Calculated properties

When AlB2AsPSb in Cm is calculated with LMBJ (remark: doubtful), the m_e* is 0.35 m₀. We ran rev-vdW-DF2 on TaSn2S3Se3 in Cm and found that its V/N is 23.9 A^3/atom.